{"compound": "H-Si(110) surface with each top Si atom singly terminated", "system": "etch step (*Si)(*SiH)2SiF + HF(g) + NH3(g) → (*Si)(*SiH)SiF2 + *SiH2 + NH3(g) (HF breaking the Si-Si chain bond, with NH3 as the proton's relay), in-plane cell area of 1.25 nm²", "method": "transition-state theory on HSE06-D3(BJ)//r²SCAN+rVV10", "remark": "r2SCAN+rVV10 missed its lab check on barriers", "log₁₀[k(25 °C)/s⁻¹] for reaction from the adsorbed complex": -11.7, "log₁₀[k(250 °C)/s⁻¹] for reaction from the adsorbed complex": -1.7, "log₁₀[k(600 °C)/s⁻¹] for reaction from the adsorbed complex": 3.7}
{"compound": "α-cristobalite SiO2(101) with 4.9 single silanols per nm²", "system": "reaction O-SiMe2(NMe2)* → O-SiHMe2* + MeN=CH2 (β-hydride elimination; following O-H* + SiMe2(NMe2)2 → O-SiMe2(NMe2)* + HNMe2; the grafted Si is bonded to one O of the surface), 1.63 nm² cell", "method": "transition-state theory on ωB97M-V//r²SCAN+rVV10 with a CCSD(T) cluster correction", "remark": "not checked against measurements", "log10 of the rate coefficient for crossing the barrier, in s⁻¹, at 100 °C": -35.0, "log10 of the rate coefficient for crossing the barrier, in s⁻¹, at 200 °C": -24.7, "log10 of the rate coefficient for crossing the barrier, in s⁻¹, at 300 °C": -18.0, "log10 of the rate coefficient for crossing the barrier, in s⁻¹, at 400 °C": -13.2}